* SnGeSi10 [Cm], -1% biaxial strain in the (100) plane: AM05 volume 21.0 Å³/atom